First-principles data

LDA (VWN) predicts that SbTaP2I2 in P-6m2 has a calculated band-gap energy of 0.00 eV.

RPBE predicts that Ba3IrMn2O9 in R3m ((0001)-plane biaxial strain: -1.5%) (remark: doubtful) has a density of states within about 0.4 eV of the Fermi energy of 0.308 states/eV per atom and a near-EF spin polarization of -37.63 %.